Crystal	System	Method	Remark	Quadrupole coupling C_Q of ⁷¹Ga [MHz]	Field-gradient asymmetry η
non-crystalline InGaZnO4	Ga atom (bonded to 4 O; 3.91 Å from the defect) at an O vacancy (charge 0; the missing O was bonded to 3 In and 1 Ga; nearest metals In at 1.7 Å, In at 2.2 Å, Ga at 2.2 Å, In at 2.3 Å and Ga at 3.5 Å)	r²SCAN	such values missed their lab check; a learned potential made the glass; it may ionize in a larger cell	19.6	0.62